DFT results

compound; space group; system; method; remark; result
amorphous oxide of In and Ga in the atomic ratio 3:1; -; "O atom (bonded to 3 In; 2.58 Å from the defect) at interstitial H (charge -1; as H on metal; nearest metals In at 1.8 Å, In at 2.2 Å, In at 2.5 Å, In at 3.0 Å and In at 3.1 Å)"; r²SCAN; "such values missed their lab check; a learned potential made the glass; usually not the lowest form at this charge"; "quadrupole coupling C_Q of ¹⁷O 4.53 MHz; field-gradient asymmetry η 0.18"
the reaction Ru(EtCp)(dmpd)* → Ru(cyclo[C(CH2CH2)CHCHCHCH])(dmpd)* + H* on Ru(10-11); -; dmpd: 2,4-dimethylpentadienyl; rev-vdW-DF2; this method puts whole depositions too far uphill; reaction energy (each species adsorbed separately) -3.53 eV
polar Pca2₁ phase of ZrO2 with 6.25 cat.% Ni and compensating vacancies on 3.12% of O sites; -; σ = 0, Zr30Ni2O62 SQS (one configuration), homogeneous P reversal through P4_2/nmc; LDA; "the same calculation in r2SCAN+rVV10 missed its lab check; real films switch at far lower fields"; "intrinsic coercive field from the path's steepest slope (forward) 8.1 MV/cm; intrinsic coercive field from the path's steepest slope (backward) 6.5 MV/cm"
wurtzite AlN; P63mc; O on N's site next to Si on Al's site, in its lowest form at each charge; HSE06; "the pair may not be bound; not checked against measurements"; "lowest principal value of the elastic dipole (positive if it expands the crystal) (charge +2, Fermi level at the valence band top) -10.6 eV; middle principal value of the elastic dipole (positive if it expands the crystal) (charge +2, Fermi level at the valence band top) -10.6 eV; highest principal value of the elastic dipole (positive if it expands the crystal) (charge +2, Fermi level at the valence band top) 7.5 eV"
Mo(110) (clean surface); -; "bis(ethylbenzene)molybdenum adsorbed on a full inhibitor layer of acetic acid (bound by AcOH → C2H3O* + O* + ½ H2; 3.9 per nm²), less one molecule per cell,, 1.54 nm² surface unit cell, gas-phase pressure of 10 Pa"; transition-state theory on optB88-vdW//r2SCAN+rVV10; "not checked against measurements; the adsorbed precursor is ionized, so this holds only at about one per cell; with estimated vibrations"; log10 of the equilibrium fractional coverage by the intact molecule, ignoring reactions (250 °C) 0.0
amorphous oxide of In and Zn in the atomic ratio 1:5; -; "Zn atom (neighbours O at 1.91, 1.95 and 2.02 Å; nearest metal Zn at 2.66 Å; 2.32 Å from the defect) at an O vacancy (charge +1; the missing O was bonded to 1 In and 3 Zn; nearest metals Zn at 1.3 Å, Zn at 1.7 Å, Zn at 2.3 Å, In at 2.6 Å and Zn at 3.3 Å)"; r²SCAN; "not checked against measurements; a learned potential made the glass; it may ionize in a larger cell; the isotropic part lacks core polarization; this form is never the stable one in HSE06"; "isotropic ⁶⁷Zn hyperfine coupling 11.4 MHz; principal ⁶⁷Zn hyperfine value (smallest in size) 9.7 MHz; principal ⁶⁷Zn hyperfine value (middle in size) 11.2 MHz; principal ⁶⁷Zn hyperfine value (largest in size) 13.2 MHz"
In-Ga-Zn oxide (amorphous, 1:1:4 metal atomic ratio); -; Zn atom (bonded to 4 O at 1.93 to 2.01 Å) (the lower in coupling of 2 such), melt-quench model no. 1, without defects; r²SCAN; "such values missed their lab check; a learned potential made the glass"; "quadrupole coupling C_Q of ⁶⁷Zn -19.0 MHz; field-gradient asymmetry η 0.62"
amorphous form of InGaZnO4; -; "In atom (bonded to 6 O; 2.76 Å from the defect) at interstitial H (charge -1; as a hydroxyl; nearest metals In at 2.5 Å, Ga at 2.6 Å, Ga at 2.7 Å, In at 2.8 Å and Ga at 2.9 Å)"; LAK on r2SCAN geometries; "such values missed their lab check, which had only other elements; a learned potential made the glass; metals trap two of the electrons, and in HSE06 such forms are almost never as stable as charge +1"; quadrupole coupling C_Q of ¹¹⁵In -78 MHz
Si dangling bond back-bonded to three O atoms near the interface of SiO2 on Si0.75Ge0.25(001) strained to Si; -; 3.6 Å into the amorphous SiO2 from interface 2, total charge 0, reaction: Si-F + H2O → Si-OH + HF; HSE06 + transition-state theory with a kT/h prefactor; "one path at one site in one model; the products have a lower arrangement; not checked against measurements"; "log10 of the zero-point-corrected reverse rate per second (at 125 °C) 6.3; log10 of the zero-point-corrected reverse rate per second (at 400 °C) 9.3"
monoclinic HfO2; P21/c; Ca on Hf's site, net spin 1 μB at charge -1 and 0 μB at charge -2; HISS; "one charge is never the lowest (negative U); such values missed their lab check"; "effective phonon energy (charge -1, along the -1/-2 configuration coordinate) 30 meV; relaxation energy (charge -2, from the geometry of charge -1) 1.48 eV; Huang Rhys factor (charge -2, from the geometry of charge -1) 40; effective phonon energy (charge -2, along the -1/-2 configuration coordinate) 33 meV; emission width at 0 K (electron capture at charge -1) 0.57 eV"
amorphous In-Ga-Zn oxide (In:Ga:Zn = 1:3:2); -; Ga atom (bonded to 4 O at 1.82 to 1.90 Å), defect-free, quenched sample 7; r²SCAN; "such values missed their lab check; a learned potential made the glass"; "quadrupole coupling C_Q of ⁷¹Ga 17.1 MHz; field-gradient asymmetry η 0.47"
GaP; F-43m; antiphase boundary on (110), after sliding sideways from the ideal structure, with 10×10²⁰ free electrons per cm³; r²SCAN; -; expansion normal to the fault 0.049 Å
alpha-quartz SiO2; P3221; interstitial H, charge 0, spin 1/2, about C2 symmetry, nucleus: O with 2 Si at 1.61 Å, 2.72 Å from the atom with the most spin, mean of 2 alike; HSE06; this charge is never the stable one; "principal ¹⁷O hyperfine value (smallest in size) 0.32 MHz; principal ¹⁷O hyperfine value (middle in size) 0.37 MHz; principal ¹⁷O hyperfine value (largest in size) -5.21 MHz; core-polarization part of the isotropic ¹⁷O hyperfine coupling 1.19 MHz"
dimerized Si(100) (2×1) with a monolayer of Cl, one on each dimer atom; -; "N atom (in C8H24N4Zr; bonded to 2 C and Zr; one of 3 alike) of reacted Zr(NMe2)4 (split into C6H18ClN3Zr (with Cl from the slab, with no bond to the surface) and C2H6N (on Si)), 0.85 nm⁻² coverage"; PBEsol ΔSCF on r2SCAN+rVV10 geometries; "its lab check passed, but had no case like this; other products may be lower"; core-level N 1s binding energy (from the vacuum level of the adsorbate-free surface, calibrated to one measured line) 403.13 eV
adsorbate-free Ta(110) surface; -; ordered monolayer of the thiol C2H6S (R-SH → RS* + ½ H2, R = ethyl), Γ = 3.72 molecules nm⁻², 2/cell; BEEF-vdW on rev-vdW-DF2 geometries; not checked against measurements; "reaction energy per molecule (from the uncoated surface and the gas, negative if favourable) -2.65 eV; work function of the uncoated surface 5.01 eV"
Σ7 (321)[-111] symmetric tilt grain boundary in fcc Cu; -; -; RPBE; not checked against measurements; work of separation 1.94 J/m²
In-Ga-Zn oxide (amorphous, 5:1:6 metal atomic ratio); -; "O atom (bonded to 1 In and 3 Zn; 3.65 Å from the defect) at interstitial H (charge -1; as a hydroxyl; nearest metals Zn at 2.3 Å, In at 2.6 Å, In at 2.8 Å, Zn at 2.9 Å and In at 2.9 Å)"; r²SCAN; "not checked against measurements; a learned potential made the glass; it may ionize in a larger cell; metals trap two of the electrons, and in HSE06 such forms are almost never as stable as charge +1; without the cell's charged background, about 0.2 eV higher per unit of positive charge; with the core hole its sign may differ"; "initial-state O 1s binding-energy shift (relative to its element's mean in the defect-free film) 0.26 eV; initial-state O 1s binding-energy shift (relative to the same atom without the defect) 0.13 eV"
aqueous conversion of [Sn(C6H5N3)(H2O)3]²⁺ (distorted seesaw, singlet, ligand bound by 1 ring N, protonated at ring N) to [Sn(C6H5N3)(H2O)2]²⁺ (trigonal pyramidal, singlet, ligand bound by 1 ring N, protonated at ring N); -; "balanced by liquid water; ligand, in any protonation state: benzotriazole"; ωB97M-V/SMD//B3LYP-D4 with no outer waters; not checked against measurements; standard Gibbs energy change at 25 °C 12.8 kJ/mol
pristine NiAl (110) facet; -; "surface Ni atom (bonded to 6 Al and 4 Ni, and to Ti of the adsorbate; 0.2 Å below the adsorbate-free surface's top heavy atom) beside intact adsorbed TiCl4, 1.08 nm⁻² coverage"; r2SCAN ΔSCF on r2SCAN+rVV10 geometries; its lab check passed, but had no case like this; "core-level Ni 2p3/2 binding energy (from the Fermi level, calibrated to one measured line) 853.50 eV; core-level Ni 2p3/2 binding-energy shift (relative to the substrate's own line) 0.63 eV; initial-state part of the Ni 2p3/2 shift (relative to the substrate's own line) 0.71 eV; final-state (screening) part of the Ni 2p3/2 shift (relative to the substrate's own line) -0.08 eV"
amorphous oxide of In and Ga in the atomic ratio 1:2; -; "O atom (neighbours Ga at 1.94 Å (which has 5 O), In at 2.04 Å (3 O), In at 2.29 Å (7 O); 4.13 Å from the defect) at an O vacancy (charge +1; the missing O was bonded to 1 In and 2 Ga; nearest metals Ga at 1.5 Å, Ga at 2.1 Å, In at 2.2 Å, Ga at 3.4 Å and Ga at 3.4 Å)"; LAK on r2SCAN geometries; "a learned potential made the glass; this form is never the stable one in HSE06"; "net s spin on the atom (in its PAW sphere) 0.002 electrons; net p spin on the atom (in its PAW sphere) 0.058 electrons"
an adlayer of SiH3 on Si-terminated IrSi(011) (axes b < a < c); -; 1.57 nm² cell; rev-vdW-DF2; not checked against measurements; "mean formation energy per adsorbate (2.5 per nm², against SiH4(g) and H2(g)) -1.41 eV; mean formation energy per adsorbate (3.8 per nm², against SiH4(g) and H2(g)) -1.32 eV; mean formation energy per adsorbate (5.1 per nm², against SiH4(g) and H2(g)) -1.25 eV; mean formation energy per adsorbate (7.6 per nm², against SiH4(g) and H2(g)) -0.87 eV; mean formation energy per adsorbate (8.9 per nm², against SiH4(g) and H2(g)) -0.69 eV; mean formation energy per adsorbate (10.2 per nm², against SiH4(g) and H2(g)) -0.55 eV"
polar o-Hf0.5Zr0.5O2 with 6.25% of the cations replaced by Ti; -; film orientation (001), biaxial strain +3%, one Hf15Zr15Ti2O64 SQS, switching path: uniform, via tetragonal; r2SCAN+rVV10; "not checked against measurements; the tetragonal structure is no minimum here, so the path may pass by others"; "energy of the reversed state relative to the start, with the dopants left in place 3.1 meV per formula unit; spontaneous polarization (half the charge switched along c) 37.1 μC/cm²"
Ba-substituted Ruddlesden-Popper Sr2TiO4 (1 Ba on Sr sites per 4 f.u.); -; fully relaxed, space group P4mm, axes of the ideal Ruddlesden-Popper cell with a ≤ b; PBEsol; "not checked against measurements; includes local shifts around the defects"; "mean polar displacement of Ti along a 0.000 Å; mean polar displacement of Ti along b 0.000 Å; mean polar displacement of Ti along c 0.001 Å"
In-Ga-Zn oxide (amorphous, 1:1:2 metal atomic ratio); -; "In atom (neighbours O at 2.07, 2.10, 2.13, 2.14 and 2.36 Å; nearest metal Ga at 3.13 Å; 4.28 Å from the defect) at an O vacancy (charge +1; the missing O was bonded to 1 In, 1 Ga and 2 Zn; nearest metals Zn at 1.8 Å, In at 2.0 Å, Zn at 2.3 Å, Ga at 2.5 Å and Zn at 3.2 Å)"; r²SCAN; "a learned potential made the glass; it may ionize in a larger cell; this form is never the stable one in HSE06"; "net s spin on the atom (in its PAW sphere) 0.003 electrons; net p spin on the atom (in its PAW sphere) 0.000 electrons; net d spin on the atom (in its PAW sphere) 0.000 electrons"
cubic cobalt aluminide; Pm-3m, No. 221; chlorine trapped by the aluminum vacancy, Cl adjacent to 8 Co and 1 Al; r2SCAN+rVV10 on rescaled r2SCAN geometries; "not checked against measurements; run without spin, though r2SCAN would give the crystal moments; the small cell strains the interstitial, raising its energy"; "binding energy of interstitial Cl to the vacancy (positive if they attract, without zero-point energy) 5.61 eV; binding energy of interstitial Cl to the vacancy (positive if they attract, with zero-point energy from r2SCAN) 5.65 eV"
CH2CHCCH on Ir(211); -; -; rev-vdW-DF2; this method missed its lab check on binding energies; "harmonic free energy of adsorption at 10 Pa (200 °C) -2.74 eV; harmonic free energy of adsorption at 10 Pa (300 °C) -2.42 eV; harmonic free energy of adsorption at 10 Pa (400 °C) -2.11 eV"
the gas-phase dissociative ionization e⁻ + AlMe(tBu) → AlMe⁺ + tBu + 2 e⁻; -; -; PBE0-D3(BJ)//ωB97X-D3(BJ); not checked against measurements; thermochemical threshold energy at 0 K 8.99 eV
NiCp2 adsorbed on hydroxylated monoclinic ZrO2(-111), with 4.5 bridging OH per nm²; -; associative (non-dissociative) adsorption at 0.75 nm⁻²; r2SCAN+rVV10; -; "deformation energy of the surface 0.08 eV; deformation energy of the adsorbate 0.02 eV; interaction energy of the deformed adsorbate and surface -0.99 eV; nonlocal dispersion term of the adsorption energy -0.47 eV"
tetragonal germanium dioxide; -; C in an interstitial position, lowest-energy state along the hop path; r²SCAN; not checked against measurements; "relaxation volume (charge +2, Fermi level at the valence band top) 11.1 Å³; relaxation volume (charge +2, Fermi level at the conduction band bottom) 27.6 Å³"
the gas-phase reaction Ru(allyl)2(CO)2 → Ru(allyl)(CO)2 + allyl; -; -; CCSD(T)//PBE0-D3(BJ); "not checked against measurements; the program warned about an electronic state"; bond dissociation enthalpy at 298 K 265.0 kJ/mol
the gas-phase reaction Li(NH2) → Li + NH2; -; -; a collision-limit estimate on CCSD(T)//PBE0-D3(BJ); not checked against measurements; "log10 of an upper bound on the high-pressure rate constant in s⁻¹ (200 °C) -17.6; log10 of an upper bound on the high-pressure rate constant in s⁻¹ (300 °C) -11.8; log10 of an upper bound on the high-pressure rate constant in s⁻¹ (400 °C) -7.7"
In-Ga-Zn oxide (amorphous, 3:1:1 metal atomic ratio); -; metal atom (of those within 4 Å) whose 1s level changes most at an O vacancy (charge +2); r2SCAN ΔSCF; "not checked against measurements; a learned potential made the glass; without the cell's charged background, about 0.2 eV higher per unit of positive charge; some sites aren't minima in HSE06; some sites include a lasting rearrangement of the glass"; "core-level In 3d binding-energy shift (relative to its element's mean in the defect-free film, mean over 10 sites where that is In) 0.41 eV; core-level In 3d binding-energy shift (relative to its element's mean in the defect-free film, lowest of 10 sites where that is In) 0.08 eV; core-level In 3d binding-energy shift (relative to its element's mean in the defect-free film, highest of 10 sites where that is In) 0.79 eV; core-level In 3d binding-energy shift (relative to its element's mean in the defect-free film, mean over the 3 sites where it's bonded to 4 O) 0.64 eV; core-level In 3d binding-energy shift (relative to its element's mean in the defect-free film, mean over the 7 sites where it's bonded to 5 O) 0.31 eV"